DFT results

CrFe3As4 (Pm) / r2SCAN meta-GGA / chromium electric field gradient (Vzz) 1.46 ×10²¹ V/m² / EFG asymmetry parameter η at the Cr site 0.26 / magnitude of the Cr quadrupole coupling constant 5.31 MHz / frequency of the uppermost Cr NQR line 2.68 MHz
C11H14N2O2 (#15) / r²SCAN+rVV10 / oxygen electric field gradient (Vzz) -18.5 ×10²¹ V/m² / EFG asymmetry parameter η at the O site 0.37 / magnitude of the O quadrupole coupling constant 11.4 MHz / frequency of the uppermost O NQR line 3.34 MHz / nitrogen electric field gradient (Vzz) -7.69 ×10²¹ V/m² / EFG asymmetry parameter η at the N site 0.05
Cr5LiS8 (#8) / r2SCAN meta-GGA / lithium electric field gradient (Vzz) 0.14 ×10²¹ V/m² / EFG asymmetry parameter η at the Li site 0.18 / magnitude of the Li quadrupole coupling constant 0.136 MHz / frequency of the uppermost Li NQR line 0.068 MHz
NaO12Sb3Sr4 (#14) / r2SCAN meta-GGA / sodium electric field gradient (Vzz) 0.143 ×10²¹ V/m² / EFG asymmetry parameter η at the Na site 0.88 / magnitude of the Na quadrupole coupling constant 0.359 MHz / frequency of the uppermost Na NQR line 0.201 MHz
TiNb2C3 (C2/m) / r2SCAN meta-GGA / titanium electric field gradient (Vzz) 0.26 ×10²¹ V/m² / EFG asymmetry parameter η at the Ti site 0.57 / magnitude of the Ti quadrupole coupling constant 1.54 MHz / frequency of the uppermost Ti NQR line 0.320 MHz
BaCo2Al5 (Immm) / r2SCAN meta-GGA / barium electric field gradient (Vzz) -8.45 ×10²¹ V/m² / EFG asymmetry parameter η at the Ba site 0.57 / magnitude of the Ba quadrupole coupling constant 48.2 MHz / frequency of the uppermost Ba NQR line 25.4 MHz / cobalt electric field gradient (Vzz) 1.92 ×10²¹ V/m² / EFG asymmetry parameter η at the Co site 0.09
Al4FeZr (#51) / r2SCAN meta-GGA / zirconium electric field gradient (Vzz) 5.84 ×10²¹ V/m² / EFG asymmetry parameter η at the Zr site 0.84 / magnitude of the Zr quadrupole coupling constant 24.8 MHz / frequency of the uppermost Zr NQR line 6.74 MHz / iron electric field gradient (Vzz) -3.17 ×10²¹ V/m² / EFG asymmetry parameter η at the Fe site 0.10
B4Mn3W (#6) / r2SCAN meta-GGA / tungsten electric field gradient (Vzz) -8.33 ×10²¹ V/m² / EFG asymmetry parameter η at the W site 0.58
ordered AgTe0.5Se0.5S (#9) / r2SCAN meta-GGA / tellurium electric field gradient (Vzz) -31.8 ×10²¹ V/m² / EFG asymmetry parameter η at the Te site 0.21 / selenium electric field gradient (Vzz) 40.2 ×10²¹ V/m² / EFG asymmetry parameter η at the Se site 0.11
P2Sb (#12) / r²SCAN+rVV10 / antimony electric field gradient (Vzz) -14.8 ×10²¹ V/m² / EFG asymmetry parameter η at the Sb site 0.34 / magnitude of the Sb quadrupole coupling constant 194 MHz / frequency of the uppermost Sb NQR line 56.9 MHz
MnGa (I4/mmm) / r2SCAN meta-GGA / manganese electric field gradient (Vzz) -1.38 ×10²¹ V/m² / EFG asymmetry parameter η at the Mn site 0.00 / magnitude of the Mn quadrupole coupling constant 11.0 MHz / frequency of the uppermost Mn NQR line 3.30 MHz / gallium electric field gradient (Vzz) -7.00 ×10²¹ V/m² / EFG asymmetry parameter η at the Ga site 0.00
PdScZn (#63) / r2SCAN meta-GGA / scandium electric field gradient (Vzz) 1.42 ×10²¹ V/m² / EFG asymmetry parameter η at the Sc site 0.17 / magnitude of the Sc quadrupole coupling constant 7.55 MHz / frequency of the uppermost Sc NQR line 1.61 MHz / zinc electric field gradient (Vzz) 6.68 ×10²¹ V/m² / EFG asymmetry parameter η at the Zn site 0.52